Computed values

- capture of a free electron by vapor-phase YH₂(NH₂) with dissociation to YH₂⁻ + NH₂: ωB97M-V//ωB97X-D3(BJ) (remark: not checked against measurements) thermodynamic threshold (T = 0 K) 3.60 eV